Computed values

| Crystal | Space group | System | Method | Result |
|---|---|---|---|---|
| CBrN | Pmmn, no. 59 | pressure: 8 GPa | r2SCAN+rVV10 | average volume per atom 15.6 Å^3/atom |
| L1₂-ordered Pd3Ag | - | under biaxial strain of -2.25% in the (001) plane, other dimensions fixed | DFT (PBEsol) | density of states N(E) averaged over approximately EF ± 0.2 eV 0.978 states/eV per atom; strain energy 19.56 meV per atom; mean in-plane stress (negative in compression) -9.954 GPa |
| PbGeSi | P-1, no. 2 | - | DFT-LDA | density of states N(E) averaged over approximately EF ± 0.4 eV 0.150 states/eV per atom |
| Ge3Si | P-6m2, no. 187 | - | WC | computed smallest valence-to-conduction band gap at the same k-point 0.356 eV |
| Cs2Ga2As2O | C2/m | - | PBE0 | computed band gap 2.35 eV |
| K2SrSiO4 | I-42m, no. 121 | - | B3LYP | computed band gap 5.02 eV |
| CuSn5 | Cmmm | - | r2SCAN meta-GGA | computed band gap 0.00 eV |
| Mg2GeSiAs4 | I-4, no. 82 | - | LAK | harmonic mean of the directional hole effective masses 0.275 m0 |
| Ba2SbAsO7 | Imma, no. 74 | - | r2SCAN meta-GGA | average volume per atom 13.9 Å^3/atom |
| ScRhCu4 | F-43m, no. 216 | - | SOGGA | density of states N(E) averaged over approximately EF ± 0.2 eV 0.689 states/eV per atom |
| NbFe4Au | F-43m, no. 216 | lattice fixed to that of ZrFe4Au | DFT (PBEsol) | net spin moment 1.08 μB per atom |
| Y4LiZn | P4/mmm, no. 123 | - | DFT-LDA | density of states N(E) averaged over approximately EF ± 0.2 eV 1.257 states/eV per atom |